Simulation summary

formula & space group & system & theory & average volume per atom [Å3/atom] \\
\hline
TaVIr$_{10}$ & Imm2 & +3.6% (001) biaxial strain & PET-OMat-S (machine-learned potential) & 15.3 \\
Ba3Mn2S6 & I4/mmm & no spin & GGA-PBEsol & 22.4 \\
RuZrN$_2$ & C2/m & - & GGA-PBEsol & 10.4 \\
ordered GaTe$_{0.5}$Se$_{0.5}$ & P-6m2 & - & r2SCAN+D3(BJ) & 27.4 \\
MoFe$_3$ & P6$_3$/mmc & - & PET-OMat-S (machine-learned potential) & 11.7 \\
CuCr$_5$Se$_8$ & F-43m & +2.4% (001) biaxial strain & MACE-MPA-0 (machine-learned potential) & 21.4 \\
SnTiHfS6 & R-3, rhombohedral & ordered R-3 structure with 0% unlike-atom pairs & HSE06+D3 & 22.1 \\
LiNbO3-type ZnGeO$_3$ & - & -1.6% (11-20) biaxial strain & PET-OMat-S (machine-learned potential) & 9.7 \\